Compound  Space group  System  Method  Remark  Defect relaxation volume [Å³]
V2N (divanadium nitride)  #162  F_i migration, (001) in-plane diffusion, highest-lying saddle configuration, fluorine neighboured by 6 V and 2 N  r2SCAN meta-GGA  rough, from a coarse k-mesh  7.8